Within PBEsol, AlZn in P-6m2 (remark: without LO-TO splitting) is found to have a top zone-centre optical mode of 243 cm-1.
Within PET-OMAD-S+D3(BJ) (machine-learned potential), Au5HI4 in I4/mmm (remark: without LO-TO splitting) is found to have a top zone-centre optical mode of 352 cm-1.
Within PBEsol, ordered Sc0.5In0.5N in P4/mmm (-1.5% uniaxial deformation along [100], cell otherwise fixed) (remark: without LO-TO splitting) is found to have a top zone-centre optical mode of 510 cm-1.
Sc3GaAl2N6 in Cm was studied in PET-OMAD-S (machine-learned potential) (remark: without LO-TO splitting), where its top zone-centre optical mode equals 726 cm-1.
B2 BeNi ((001) plane strained biaxially by -1.6%) was studied in PBEsol (remark: without LO-TO splitting), where its top zone-centre optical mode equals 512 cm-1.
Within PBEsol, ordered Na0.5Li0.5Se in P63/mmc (remark: without LO-TO splitting) is found to have a top zone-centre optical mode of 254 cm-1.
Within MACE-MPA-0 (machine-learned potential), inverse Heusler Mn2CoAl ((001) plane strained biaxially by +2.4%) (remark: without LO-TO splitting) is found to have a top zone-centre optical mode of 268 cm-1.
Within MACE-MPA-0 (machine-learned potential), CaCuOTe in Cmcm (remark: without LO-TO splitting) is found to have a top zone-centre optical mode of 464 cm-1.